Simulation summary

## ordered AlAs$_{0.5}$Sb$_{0.5}$ (Pmc2$_1$, orthorhombic)
DFT (PBEsol) results
electron band mass: 0.16 m₀